Simulation summary

Calculations on gaseous ZrCpH (name: (cyclopentadienyl)hydridozirconium) with PBE0-D3(BJ)//ωB97X-D3(BJ) (remark: not checked against measurements) yield a vertical ionization energy of 6.18 eV, an IE_ad of 5.96 eV and an electron affinity at the fixed neutral geometry of 0.54 eV.